Calculated properties

formula, space group, functional, electron effective mass [m0]
NaYMgCl6, P-31c, r2SCAN+rVV10, 2.80